DFT results

r2SCAN run on face-centered cubic Ru finished: average distance between Ru and its 12 nearest neighbours = 2.680 Å